Ag3Fe3Al2O3F12 (R32) / DFT-r2SCAN / magnetisation with spins free to turn: 0.00 T / net moment per magnetic atom with spins free to turn: 0.00 μB
hexagonal BaCuO₂ (#191) / r2SCAN+U / magnetisation with spins free to turn: 0.00 T / net moment per magnetic atom with spins free to turn: 0.00 μB